crystal & symmetry & case & method & remark & result \\
\hline
HgCs$_2$ClBr$_3$(100) surface & Immm, #71 & d$_{slab}$ = 8.2 Å & HISS+SOC & - & theoretical E$_g$ (direct) 3.548 eV \\
ZrSn2S6 & P-31m & - & HSE06+D3 & - & theoretical E$_g$ (direct) 1.727 eV \\
CdZn2S3 & Imm2 & (100) surface, 5.8 Å film & HISS & - & theoretical E$_g$ (direct) 3.687 eV \\
SnPbSTe(010) surface & Cm, #8 & d$_{slab}$ = 4.3 Å & HISS & - & theoretical E$_g$ (direct) 2.092 eV \\
TlOCl (thallium oxychloride) & Pmmn, #59 & two-dimensional (2D) nanosheet, 3-layer slab & r²SCAN+D3(BJ) & - & theoretical E$_g$ (direct) 1.522 eV \\
In2Al3P2As3 & Imm2 & - & GGA-PBEsol & - & theoretical E$_g$ (direct) 0.977 eV \\
SnMgGe$_2$O$_6$ & R3, #146 & two-dimensional (2D) nanosheet, number of layers: 1 & rVV10 & - & theoretical E$_g$ (direct) 3.610 eV \\
CdAuKS$_2$(010) surface & P2/c, #13 & d$_{slab}$ = 16.0 Å & HSE & - & theoretical E$_g$ (direct) 3.197 eV \\
Mg2RuH6 & Fm-3m & (111) surface, 7.6 Å film & HSE & - & theoretical E$_g$ (direct) 4.442 eV \\
La2PbI2 & R-3m & sheet, 2 layers & LDA & doubtful: the gap is so narrow that the bands may be crossed or inverted & theoretical E$_g$ (direct) 0.248 eV \\
CsHg2GaTe4 & I222 & (001) surface, 9.4 Å film & rMS-RPBEl & - & theoretical E$_g$ (direct) 1.935 eV \\
Pb$_3$S$_2$Se(010) surface & P2$_1$/m, #11 & d$_{slab}$ = 8.4 Å & WC & - & theoretical E$_g$ (direct) 1.356 eV \\
CdNaPS$_4$(100) surface & I-4, #82 & d$_{slab}$ = 12.8 Å & HSEsol & - & theoretical E$_g$ (direct) 3.558 eV \\
K$_2$HSBr(010) surface & P2$_1$/m, #11 & d$_{slab}$ = 12.0 Å & HSE12s & - & theoretical E$_g$ (direct) 4.074 eV \\
Cd$_3$MgSSe$_3$ & Cm, #8 & - & HSE & - & theoretical E$_g$ (direct) 2.013 eV; hole eff. mass (directional harmonic avg.) 0.404 m0 \\
BaBePH & P3m1 & (11-20) surface, 17.9 Å film & HISS & - & theoretical E$_g$ (direct) 2.698 eV \\